compound	symmetry	case	functional	remark	result
La3POS2	C2/m	-	r2SCAN	-	V/N 27.3 Å^3/atom
rhombohedral LaCuO3	-	-1% strain applied along the [0001] axis	r2SCAN	-	reflectivity at 589 nm 42.94 %; RI at 589 nm 1.243; extinction coefficient κ (λ = 589 nm) 1.919; RI at 193 nm 2.025; extinction coefficient κ (λ = 193 nm) 1.043
TaMnIrNi	Pmmm	-	PET-OMat-S (machine-learned potential)	without LO-TO splitting	highest-frequency Γ mode without LO–TO splitting 252 cm^-1
Ta5Mn4Ni	P4/mmm	-	MACE-MPA-0 (machine-learned potential)	-	formation energy per atom -0.25 eV/atom